Computed values

YbAgBi (P63mc), In substituting for Bi, 1 in 12; optB86b-vdW; DOS near EF (about ±0.4 eV): 0.190 states/eV per atom
ZrMg (P4/nmm, No. 129); vdW-DF3-opt1 (remark: doubtful: it includes the strain energy of another functional's geometry); ΔEf: 0.0 eV/atom
ScNbSi (P4/nmm); GGA-PBEsol; V/N: 18 Å3/atom
Pd3Zr3Mg2 (P63/mcm, No. 193), neutral Mg on the Zr site (Mg(Zr)), 32-atom host supercell; r²SCAN; DOS near EF (about ±0.4 eV): 0.702 states/eV per atom
Cr2NbTaHf2N6 (C2, No. 5); HSE (remark: doubtful); ΔEf: -1.2 eV/atom
W3V8Hf (P3m1, No. 156), neutral Hf on the vanadium site (Hf(V)) (site 1 of 4), 36-atom host supercell; HSE; DOS near EF (about ±0.4 eV): 0.435 states/eV per atom
Rb2CrH5 (P4/mmm), neutral H vacancy (2-fold site), 32-atom cell; r²SCAN (remark: not the ground state); mean radial shift ⟨Δr⟩ of the defect's first neighbours (negative if inward): 0.030 Å; largest displacement of a host atom: 0.057 Å
Zn2Au2Ti (Cmcm, No. 63); vdW-DF-cx (remark: doubtful: it includes the strain energy of another functional's geometry); ΔEf: -0.3 eV/atom